Calculated properties

We ran r2SCAN on r2SCAN+rVV10 geometries on a surface N atom (bonded to H and Si, and to O of the adsorbate; 0.6 Å below the adsorbate-free surface's top heavy atom) beside adsorbed atomic O on amorphous Si3N4 with NH2 and NH surface densities of 4.3 and 4.3 nm⁻², respectively (coverage 0.86 per nm²) (remark: one small patch, and a learned potential made the glass; the surface is metastable, as it has a lower form; a bond of the surface opens; less sure, as electrons probably drifted into a level that the hole pulls down) and found that its QTAIM charge of N in the presence of the core hole, including the hole's charge is -0.91 e.